TiZnB [P$\bar{3}$m1, #164]; MACE-MPA-0 (machine-learned potential); formation energy from the elements: -0.55 eV/atom
HfAsP [P4/nmm]; HSE06 (remark: doubtful: it includes the strain energy of another functional's geometry); formation energy from the elements: -0.92 eV/atom